{"compound": "clean TiN(100) surface", "system": "reaction [C4H10O3P]* + Mo(CO)6 → [C4H10O3P]Mo(CO)5* + CO at a full inhibitor layer of butylphosphonic acid (bound by BuPO3H2 → PC4H10O3* + ½ H2; 5.6 per nm²), less one molecule per cell,, 1.78 nm² surface unit cell, gas-phase pressure of 10 Pa", "method": "transition-state theory on optB88-vdW//r2SCAN+rVV10", "remark": "not checked against measurements; from a constrained structure, not a true saddle; with estimated vibrations", "log10 of the reaction probability per impingement at T = 250 °C": -37.0}